[DFT-r2SCAN] VCrB2 (vanadium chromium boride) (C2/m): lattice parameter along the a axis = 7.901 Å, b lattice parameter = 2.970 Å, lattice parameter c = 5.858 Å, ρ_calc = 6.019 g/cm³, mean nearest-neighbour distance = 1.976 Å
[DFT-PBEsol] KCNO (Pbcm): lowest optical phonon frequency at Γ (imaginary shown as negative) = 82.62 cm⁻¹, ε∞ (isotropic average) = 2.390, static refractive index n(0) averaged over directions = 1.546
[HSE06+D3] carbon bisulfide (CS2) (Cmce), at p = 1.5 GPa: conduction-band effective mass = 0.84 m0
[DFT-PBEsol] TiWV2C4 (titanium tungsten vanadium carbide) (C2/m) (remark: without LO-TO splitting): highest phonon wavenumber at q = 0 (without LO–TO splitting) = 733 cm⁻¹
[rigid-ion Morse (force field)] Ba3Ti2O7 (barium titanium oxide) (Imm2) (remark: doubtful): G_VRH = 53.39 GPa, isotropic Young's modulus in the Voigt–Reuss–Hill (VRH) scheme = 139.7 GPa, νH = 0.308, speed of sound (longitudinal, polycrystalline) = 5.661 km s⁻¹, transverse acoustic velocity vT in polycrystalline form = 2.982 km s⁻¹, ΘD (elastic) = 409.1 K
[PET-MAD-S 1.6 (machine-learned potential)] AlCHf2 MAX phase (P6_3/mmc): elastic constant C44 = 114.3 GPa, νH = 0.169, speed of sound (longitudinal, polycrystalline) = 5.303 km s⁻¹, transverse acoustic velocity vT in polycrystalline form = 3.348 km s⁻¹, ΘD (elastic) = 432.4 K
[DFT-PBEsol] ScPt3Ge (P4mm): formation energy per atom = -0.8 eV atom⁻¹
[MACE-MPA-0 (machine-learned potential)] intermetallic Sr2CdAl7 (P-4m2): volume = 23 Å³ per atom